(110) face of bare tungsten, ordered monolayer of the thiol C2H6S (R-SH → RS* + ½ H2, R = ethyl), surface density 3.54 molecules per nm², 1 in each cell by rev-vdW-DF2 (remark: this kind of calculation missed its lab check) => SAM thickness (uncoated surface's top atom to molecules' top atom, H atoms excluded) 3.8 Å
(100) face of bare copper, ordered monolayer of the phosphonic acid C10H6F17O3P (R-PO(OH)2 → RPO3H* + ½ H2, R = 1H,1H,2H,2H-perfluorodecyl), surface density 2.25 molecules per nm², 1 in each cell by rev-vdW-DF2 (remark: this kind of calculation missed its lab check) => SAM thickness (uncoated surface's top atom to molecules' top atom, H atoms excluded) 11.1 Å
(0001) face of bare ruthenium, ordered monolayer of the thiol C12H23F3S (R-SH → RS* + ½ H2, R = 12,12,12-trifluorododecyl), surface density 3.97 molecules per nm², 1 in each cell by rev-vdW-DF2 (remark: this kind of calculation missed its lab check) => SAM thickness (uncoated surface's top atom to molecules' top atom, H atoms excluded) 13.9 Å